Calculations on a polar o-phase (Pca21) ZrO2 (111) film with 4 layers of metal ions and vacuum on both sides (polar axis along c, 4 H2O adsorbed on each surface and 1 H⁺ transferred from the positive to the negative surface per 46 Å² cell) with one-shot HSE06 on r²SCAN+rVV10 orbitals and geometries (remark: not checked against measurements; some molecules are loosely bound and turn easily; sensitive to the arrangement of H; the k-mesh can miss a band edge) yield an electron affinity (from the bulk band edge, polarization's positive face) of 1.42 eV and an electron affinity (from the bulk band edge, polarization's negative face) of 0.63 eV. Calculations on a free-standing (001) film of 4 cation layers cut from monoclinic (P21/c) Hf0.5Zr0.5O2 (Hf and Zr in alternate planes, with 2 H2O taken up on each face per 27 Å² cell) with HSE06 on r²SCAN+rVV10 geometries (remark: not checked against measurements; sensitive to the arrangement of H; the k-mesh can miss a band edge) yield an electron affinity (from the bulk band edge, face with the higher vacuum level) of 1.72 eV and an electron affinity (from the bulk band edge, face with the lower vacuum level) of 1.54 eV. Calculations on a free-standing (001) film of 6 cation layers cut from anatase (I41/amd) TiO2 (bare) with HSE06 on r²SCAN+rVV10 geometries (remark: not checked against measurements; the k-mesh can miss a band edge) yield an electron affinity (from the bulk band edge, mean of both faces) of 4.25 eV. With r²SCAN+rVV10, we obtain for the 6-cation-layer free-standing (001) slab of C2/m θ-Al2O3 (11.8 × 2.9 × 5.6 Å cell setting, 2×1 lateral supercell, uptake of 2 HF per 34 Å² of each surface) (remark: not checked against measurements; sensitive to the arrangement of H; the k-mesh can miss a band edge) an electron affinity (from the bulk band edge, mean of both faces) of 2.66 eV. Calculations on a free-standing (101) film of 5 cation layers cut from tetragonal (P42/nmc) HfO2 (indexed on a 3.6 × 3.6 × 5.2 Å cell, with 1 NH3 taken up on each face per 45 Å² cell) with one-shot HSE06 on r²SCAN+rVV10 orbitals and geometries (remark: not checked against measurements; it may have no barrier to the lower form; sensitive to the arrangement of H; only metastable; the k-mesh can miss a band edge) yield an electron affinity (from the bulk band edge, mean of both faces) of 0.65 eV. With one-shot HSE06 on r²SCAN+rVV10 orbitals and geometries, we obtain for a free-standing fluorite (Fm-3m) CeO2(111) slab with 5 cation layers (1 H2O adsorbed on each surface per 51 Å² cell) (remark: not checked against measurements; sensitive to the arrangement of H; one-shot gaps come out too wide in this compound; the k-mesh can miss a band edge) an electron affinity (from the bulk band edge, mean of both faces) of 2.83 eV. With r²SCAN+rVV10, we obtain for free-standing α-Ga2O3 in the corundum structure (R-3c, (01-12) slab, thickness = 8 cation layers) (Miller indices referred to a 5.0 × 5.0 × 13.4 Å cell, clean surface) (remark: not checked against measurements; the k-mesh can miss a band edge) an electron affinity (from the bulk band edge, mean of both faces) of 3.80 eV. With r²SCAN+rVV10, we obtain for a free-standing (101) film of 5 cation layers cut from rutile (P42/mnm) SnO2 (bare) (remark: not checked against measurements; the k-mesh can miss a band edge) an electron affinity (from the bulk band edge, mean of both faces) of 6.03 eV.